DFT results

With r2SCAN, we obtain for Nb2V4InSn (Pmmn) a density of 7.67 g/cm³, an energy above competing phases of 13 meV/atom, a cohesive energy of 4.80 eV/atom and a states at Fermi level of 0.71 per eV per atom.
With HSE06 fit to orders, Monte Carlo, we obtain for VO (Pmmn) (transition: Néel) a Néel temperature by the fit to orders in HSE06 of 790 K.
With r2SCAN+rVV10, we obtain for the mercury beryllium oxide HgBeO2 (Immm) a density of 7.19 g/cm³, an energy above competing phases of 204 meV/atom and a cohesive energy of 4.11 eV/atom.
With r2SCAN+U, we obtain for the hafnium molybdenum oxide HfMoO4 (P2/c) a formation energy of -2.91 eV per atom.
Calculations on Cs5KAsI3 (P21/c) with r2SCAN yield a magnetic moment of 0.00 μB per atom.
With a learned potential, on a structure that the potential relaxed and DFT didn't, we obtain for Li2CaCoFeS4 (P1) a volume by a learned potential, on a structure that it relaxed and DFT didn't of 18.84 Å³ per atom, a formation energy by a learned potential, on a structure that it relaxed and DFT didn't of -1.152 eV per atom and an energy above rivals by a learned potential, on a structure that it relaxed and DFT didn't of 140 meV per atom.
Calculations on the thorium gold bismuth arsenide Th4AuBi2As (P4/mmm) with r2SCAN+rVV10 yield a formation energy of -0.69 eV per atom.
With r2SCAN, we obtain for the copper scandium oxide Cu5ScO4 (Pbcn) a density of 5.89 g/cm³, an energy above competing phases of 52 meV/atom and a cohesive energy of 4.78 eV/atom.
Calculations on the calcium molybdenum oxide Ca3MoO5 (P-1) with r2SCAN yield a density of 4.16 g/cm³, an energy above competing phases of 80 meV/atom and a cohesive energy of 5.72 eV/atom.
Calculations on the tin vanadium oxide SnV3O8 (P1) with r2SCAN+U yield a shear modulus of 99 GPa and a Young's modulus of 257 GPa.
Calculations on the molybdenum gold phosphide MoAu3P2 (Cm) with r2SCAN+rVV10 yield a formation energy of -0.24 eV per atom.
With r2SCAN, we obtain for KAgF3 (Pnma) a density of 4.21 g/cm³ and an energy above competing phases of -31 meV/atom.